We ran DFT (r2SCAN) on a sheet of TaNb3S8 (remark: doubtful: the cell and its end members may not have kept one structure) and found that its energy of mixing from TaS2 and NbS2 as such sheets is -8.220 meV/atom.

When a 2D sheet of TaNbS4 is calculated with SevenNet-l3i5 (machine-learned potential) (remark: doubtful: the cell and its end members may not have kept one structure), the energy of mixing from TaS2 and NbS2 as such sheets is -2.703 meV/atom.